Simulation summary

OH-terminated monoclinic HfO2(-111) (2.3 terminal and 2.3 bridging OH nm⁻²), reaction O-H* + Hf(NMe2)4 → O-Hf(NMe2)3* + HNMe2 (Hf(NMe2)4 = tetrakis(dimethylamido)hafnium) at a full inhibitor layer of (dimethylamino)trimethylsilane (bound by SiMe3(NMe2) + H* → SiC3H9* + C2H7N; 3.1 per nm²), 1.31 nm² cell / r2SCAN+rVV10 (remark: not checked against measurements; from a constrained structure, not a true saddle) / apparent activation energy relative to the separated reactants: 3.72 eV / barrier height measured from the adsorbed state: 4.38 eV / shift of the transition-state energy by the inhibitor, inhibited less uninhibited surface, each at its best site: 6.57 eV
bare W(110), reaction [C4H9S]* + ZrCl4 → Cl* + [C4H9S]ZrCl3 at a full inhibitor layer of butanethiol (bound by BuSH → C4H9S* + ½ H2; 6.1 per nm²), 1.48 nm² cell / r2SCAN+rVV10 (remark: not checked against measurements; the top may be a constrained point on the way into the layer) / apparent activation energy relative to the separated reactants: 3.34 eV